First-principles data

Compound  Symmetry  Case  Functional  Remark  Result
Ti₄AuAl₃  P4/mmm  -  r²SCAN  -  electronic DOS in a window of about ±0.2 eV centered on the Fermi energy 0.841 states/eV per atom
C₈H₉NSe  P1̄  (001) biaxial strain, ε = -0.75%  HSEsol  doubtful  hole conductivity effective mass (directional harmonic mean) 1.569 m_e
Bi₂ScS₄Cl  C2/m  -  r²SCAN  -  mean atomic volume 23.8 Å3/atom
AsOF  Cc  (100) biaxial strain, ε = +2%  r²SCAN  -  conduction-band effective mass 0.89 m_e
TiTa₂NiAl₈  Pmm2  -  PET-OMat-S (machine-learned potential)  without LO-TO splitting  top zone-centre optical mode 373 1/cm
ZrW₃S₅Te₃  P3m1  -  rev-vdW-DF2  -  electronic DOS in a window of about ±0.4 eV centered on the Fermi energy 0.295 states/eV per atom
carbon ditelluride (CTe₂)  P4₂/mnm  -  r²SCAN+D3(BJ)  -  crystal density 4.061 g/cm3; average nearest-neighbor distance 1.905 Å; lattice parameter along the a axis 6.879 Å; unit cell dimension c 4.618 Å; mean first-shell distance at the Te site 1.905 Å
RbHf₂Cl₆  P3̄1m  -  r²SCAN  -  electronic DOS in a window of about ±0.2 eV centered on the Fermi energy 0.896 states/eV per atom
FeNi2B  Pnma  -  PET-OMat-S (machine-learned potential)  -  shear modulus (VRH average) 71.18 GPa; Hill-averaged Young's modulus 192.6 GPa; Hill-averaged Poisson ratio 0.353; longitudinal wave speed cL in a polycrystal 6.265 km s⁻¹; S-wave velocity of the polycrystalline material 2.989 km s⁻¹; Debye temperature (elastic) 471.1 K
Ti₃Co₂PdSi₃  Amm2  -  MACE-MPA-0 (machine-learned potential)  -  formation enthalpy -0.80 eV per atom
ordered FeNi₂Se₀.₅S₁.₅  Cm  -  HSE06  doubtful: the run may have ended in a false, metastable or unconverged electronic or spin state  electronic DOS in a window of about ±0.2 eV centered on the Fermi energy 0.198 states/eV per atom
BaMnAs  P4/nmm  in the unit cell of BaMnP  v2-sregTM  -  total magnetic moment per atom 0.62 μB per atom
CuIn₂SbSe₂  I4̄m2  -  LDA  -  mean atomic volume 26.4 Å3/atom
RbNaGeF₆  P312  -  r²SCAN  -  mean atomic volume 17.1 Å3/atom
ordered TiFeIrAl₀.₅Ga₀.₅  P4̄m2  -  r²SCAN  -  formation enthalpy -0.72 eV per atom
CoAu₄Cu₃  P3m1  -  EAM (force field)  -  wavenumber of the lowest-lying optical phonon at the Brillouin zone centre (negative if imaginary) 24.97 1/cm